Compound; System; Functional; Remark; Result
clean Si(001)-(2×1) apart from the reaction site; "reaction AsH2* → AsH* + H* (decomposition of an adsorbed fragment; the group's H moves to a surface Si atom that is two bonds from its site, and its As atom bonds to a surface Si atom that is two bonds from its site) at the two atoms of one dimer (Si-AsH2 and Si-H), A = 2.36 nm² per surface cell"; transition-state theory on RPBE//r2SCAN+rVV10; "r2SCAN+rVV10 missed its lab check on barriers; a bare dimer is flat rather than buckled in some state; a spin crossing wasn't calculated"; "common logarithm of the reaction rate constant over the barrier (s⁻¹) at T = 400 °C 6.3; common logarithm of the reaction rate constant over the barrier (s⁻¹) at T = 600 °C 7.8; common logarithm of the reaction rate constant over the barrier (s⁻¹) at T = 800 °C 8.7; common logarithm of the reaction rate constant over the barrier (s⁻¹) at T = 1000 °C 9.4"
hydrogen-passivated (2×1) reconstruction of the silicon (001) surface, outside the reaction site; reaction H* + Cl* → HCl(g) (recombinative desorption) at neighbouring atoms of two dimers in one row (Si-H and Ge-Cl), A = 2.36 nm² per surface cell; transition-state theory on RPBE//r2SCAN+rVV10; "r2SCAN+rVV10 missed its lab check on barriers; a lower path may exist; the saddle may be that of another motion"; "common logarithm of the reaction rate constant over the barrier (s⁻¹) at T = 400 °C -3.2; common logarithm of the reaction rate constant over the barrier (s⁻¹) at T = 600 °C 0.9; common logarithm of the reaction rate constant over the barrier (s⁻¹) at T = 800 °C 3.5; common logarithm of the reaction rate constant over the barrier (s⁻¹) at T = 1000 °C 5.3"
hydroxylated α-cristobalite SiO2(101) with 4.9 single silanols per nm²; "reaction O-WF5* + Si2H6 → O-WHF4* + SiH2(SiH3)F (ligand swap with a co-reactant; following O-H* + WF6 → O-WF5* + HF; the grafted W is bonded to one O of the surface), A = 1.63 nm² per surface cell"; transition-state theory on rev-vdW-DF2//r2SCAN+rVV10; not checked against measurements; "log10[k(300 °C)/s⁻¹], starting from the adsorbed state 1.9; log10[k(400 °C)/s⁻¹], starting from the adsorbed state 3.3"
β-Si3N4(10-10) with 4.5 NH2 and 4.5 NH per nm²; reaction NH2* + H2S → SH* + NH3 (surface group's replacement), 1.32 nm² cell; transition-state theory on HSE06-D3(BJ)//r2SCAN+rVV10; not checked against measurements; "lg(k/s⁻¹), intermediate → TS, at 300 °C 3.0; lg(k/s⁻¹), intermediate → TS, at 400 °C 4.4"
4H-SiC(0001), with one OH on each top Si atom; reaction O-H* + MoO2Cl2 → O-MoO2Cl* + HCl (first ligand exchange), A = 0.98 nm² per surface cell; transition-state theory on HSE06-D3(BJ)//r2SCAN+rVV10 with a ωB97M-V cluster correction; "r2SCAN+rVV10 missed its lab check on barriers; a higher saddle may lie on the way; on the hexagonally stacked one of this polytype's two terraces"; "log10[k(300 °C)/s⁻¹], starting from the adsorbed state 4.9; log10[k(400 °C)/s⁻¹], starting from the adsorbed state 5.7"